Calculated properties

W2AlInO8 (Cm) / PBEsol / volume per atom: 11 Å³ per atom
Ba2Mg2AlGa (Imma) / PBEsol / volume per atom: 30 Å³ per atom
Zn2Hg2STe3 (Cm) / PET-OMAD-S (machine-learned potential) / volume per atom: 29 Å³ per atom
LaPdAuGe2 (P4/nmm) / r²SCAN+SOC / volume per atom: 20 Å³ per atom
NaBaSr3Ta3O12 (R-3m) / PBEsol / volume per atom: 13 Å³ per atom
MgAgCu (P4/nmm) / PET-MAD-S 1.6 (machine-learned potential) / volume per atom: 16 Å³ per atom
Ni4Cu3Zn (I4/mmm) / r²SCAN+rVV10 / volume per atom: 11 Å³ per atom
Co4Cu3PtNi6 (P1) / MACE-MPA-0 (machine-learned potential) / volume per atom: 12 Å³ per atom